Computed values

When chalcopyrite LiAlTe2 is calculated with B3LYP, the formation energy is -1.01 eV/atom. When B2 CoAl in Pm-3m is calculated with optB88-vdW, the formation energy is -0.61 eV/atom. Experimentally, it has a formation enthalpy of -26.4 kcal/mol (CsCl type).